TcCuO4 in I-4, No. 82
functional: HSE06
calculated band gap: 1.9 eV

TiPb2O6 in Pbcn, No. 60
functional: an optimally tuned hybrid with spin-orbit coupling
calculated band gap: 2.2 eV

AlRu4Ge3 in Pmmm, No. 47
functional: r2SCAN
calculated band gap: 0.0 eV

ordered Mg0.5Zn0.5As2 in F222, No. 22
functional: G0W0 with spin-orbit coupling
calculated band gap: 1.9 eV

PdZn7Cd16Mg8O32 in C2/m, No. 12
functional: r2SCANh
calculated band gap: 0.7 eV

In2CuAsTe2 in I-4m2, No. 119
functional: HSE06
calculated band gap: 0.6 eV

Mg11CdZn12O24 in P-3m1
functional: DD-r2SCANH with spin-orbit coupling
calculated band gap: 5.0 eV

SnPbF4 in P4/mmm, No. 123
functional: r2SCAN
calculated band gap: 3.6 eV
lab value: SnPbF4 (fluorite, Fm-3m): band gap = 3.5 eV (quenched to room temperature)

MgLi2SiTe4 in I-4, No. 82
functional: HSE06
calculated band gap: 2.5 eV

SiTe4O4F20 in I-4
functional: DD-r2SCANH with spin-orbit coupling
calculated band gap: 10.1 eV

PaSmO4 in I41/amd, No. 141
functional: HSE06
remark: 4f levels left out
calculated band gap: 4.4 eV

HfY2O5 in P-1, No. 2
functional: HSE06
calculated band gap: 5.7 eV